Calculated properties

With PBEsol, we obtain for adsorbed atomic N on the (111) surface of Al (Fm-3m) (unreconstructed, with the B step (close-packed, with a triangular microfacet), on the vicinal (332) surface with terraces 13.1 Å wide, one N per 8.5 Å of step, with N in the terrace's middle, in an hcp hollow, bonded to 3 Al of the terrace) (remark: converged only to about 0.04 eV) a work function change relative to the clean surface of 0.04 eV.